{"compound": "Mn5Al intermetallic", "space_group": "C2/m", "method": "r2SCAN", "density [g/cm³]": 5.80, "energy above competing phases [meV/atom]": 8, "cohesive energy [eV/atom]": 3.40, "states at Fermi level [per eV per atom]": 0.52}
{"compound": "Hf2Pd3Zn intermetallic", "space_group": "P4mm", "method": "r2SCAN", "density [g/cm³]": 12.24, "energy above competing phases [meV/atom]": -27, "cohesive energy [eV/atom]": 5.15, "states at Fermi level [per eV per atom]": 0.38}